{"compound": "hexagonal MoWS2Te2", "space_group": "No. 187", "system": "neutral W-on-Te antisite defect, 24-atom cell, from the pure elements", "method": "optB86b-vdW", "remark": "doubtful: it includes the strain energy of another functional's geometry", "formation energy [eV]": 4.30}